We ran DFT (PBEsol) on CdZn₃Se₃Te (P3m1, no. 156) and found that its computed E_g^dir is 0.387 eV.
When Ti₃C (Immm, no. 71) is calculated with r2SCAN meta-GGA, the density of states N(E) averaged over approximately E_F ± 0.2 eV is 0.876 states/eV per atom and the average band velocity magnitude at E_F is 2.532 10⁵ m/s.
We ran DFT (PBEsol) on Ga₃AlSbAs₃ (Pmm2, no. 25) (remark: doubtful: the gap is so narrow that the bands may be inverted) and found that its directional harmonic mean hole mass ⟨1/m_h*⟩⁻¹ is 0.068 m_e.
We ran vdW-DF-cx on Ba2PdH4 (I4/mmm) (remark: doubtful) and found that its directional harmonic mean hole mass ⟨1/m_h*⟩⁻¹ is 2.634 m_e.
When Al₂PSb (C2/m, no. 12) (with the lattice vectors of Ga₂PSb) is calculated with r2SCAN meta-GGA, the density of states N(E) averaged over approximately E_F ± 0.2 eV is 0.343 states/eV per atom and the average band velocity magnitude at E_F is 9.037 10⁵ m/s.
We ran DFT (PBEsol) on CdZn₃STe₃ (R3m, no. 160) (remark: without LO-TO splitting) and found that its top zone-centre optical mode is 257 cm^-1.
When Fe6CoNi2Pd3 (C2/m) is calculated with DFT (PBEsol), the mean atomic volume is 12 Å3/atom.
When hexagonal-diamond germanium (+2% axial strain along [11̄00] at fixed cross-section) is calculated with DFT-LDA, the wavenumber of the lowest-lying optical phonon at the Brillouin zone centre (negative if imaginary) is 48.54 cm^-1.
When Pt₂Au₃ (R3̄m, no. 166) (biaxially strained by +1% in the (0001) plane) is calculated with DFT (PBEsol), the wavenumber of the lowest-lying optical phonon at the Brillouin zone centre (negative if imaginary) is 36.03 cm^-1.
When NbW₃ (Fm3̄m, no. 225) is calculated with PET-OMAD-S (machine-learned potential) (remark: without LO-TO splitting), the top zone-centre optical mode is 232 cm^-1.
We ran r2SCAN meta-GGA on tungsten mononitride (WN) (P6₃mc, no. 186) and found that its cell parameter a is 5.714 Å, its lattice parameter c is 5.735 Å, its theoretical density is 16.21 g/cc, its average distance from each atom to its closest neighbor is 2.163 Å and its W–neighbour distance averaged over the 6 closest atoms is 2.190 Å. Measurements on WN (hexagonal, P-6m2) find a density of 15940 kg/m³, or 15.94 g/cm³.
We ran DFT (PBEsol) on Ca4HgO5 (I4/m) (remark: doubtful) and found that its directional harmonic mean hole mass ⟨1/m_h*⟩⁻¹ is 1.623 m_e.
We ran DFT (PBEsol) on Zn₃Se₂Te (Imm2, no. 44) and found that its mean atomic volume is 24 Å3/atom.
When TaRuPtNi (Pmmm, no. 47) is calculated with HSE06 hybrid DFT, the density of states N(E) averaged over approximately E_F ± 0.2 eV is 0.580 states/eV per atom and the average band velocity magnitude at E_F is 3.685 10⁵ m/s.
We ran DFT (PBEsol) on Bi3Sb2Se (P-3m1) and found that its elastic stiffness constant C33 is 61.67 GPa, its elastic stiffness constant C44 is 39.22 GPa, its polycrystalline Poisson's ratio ν (Hill average) is 0.370, its longitudinal sound velocity v_l (polycrystalline) is 3.052 km/s, its polycrystalline shear wave velocity is 1.386 km/s and its θ_D from the mean sound velocity is 149.9 K.
When NaPbTlBr₆ (P312, no. 149) is calculated with r2SCAN meta-GGA, the average electron effective mass is 0.69 m_e.
When TiCu2Al (P2/m) is calculated with HSE06 hybrid DFT, the density of states N(E) averaged over approximately E_F ± 0.2 eV is 0.519 states/eV per atom and the average band velocity magnitude at E_F is 4.157 10⁵ m/s.
When NaLiTiF6 (P312) is calculated with GW (G0W0 from r²SCAN), the computed band gap is 9.0 eV.
We ran DFT (PBEsol) on MgIn₂SnO₆ (R3, no. 146) (+1% axial strain along [11̄00] at fixed cross-section) (remark: without LO-TO splitting) and found that its top zone-centre optical mode is 602 cm^-1.
When Ba₃Ca₂SnS₆ (C2, no. 5) is calculated with r2SCAN meta-GGA, the E_form is -2.1 eV/atom.
When BaMgSF₂ (P4mm, no. 99) is calculated with PET-MAD-S 1.6 (machine-learned potential), the elastic stiffness constant C44 is 22.32 GPa, the polycrystalline Poisson's ratio ν (Hill average) is 0.290, the longitudinal sound velocity v_l (polycrystalline) is 4.878 km/s, the polycrystalline shear wave velocity is 2.653 km/s and the θ_D from the mean sound velocity is 333.3 K.
When Hf₄SbAs₃Bi₄ (I4mm, no. 107) is calculated with revTPSS (remark: doubtful: it includes the strain energy of another functional's geometry), the E_form is -0.2 eV/atom.
We ran r²SCAN+D3(BJ) on LuH₂Cl (R3̄m, no. 166) (with the lattice vectors of LuH₂Br) (remark: without LO-TO splitting) and found that its top zone-centre optical mode is 1314 cm^-1.
When Hf₂TiTe₆ (P3̄m1, no. 164) (biaxially strained by -2% in the (0001) plane) is calculated with HSE06+D3(BJ), the density of states N(E) averaged over approximately E_F ± 0.2 eV is 0.264 states/eV per atom, the strain energy is 7.136 meV/atom and the avg. in-plane stress (+ = tension) is -2.010 GPa.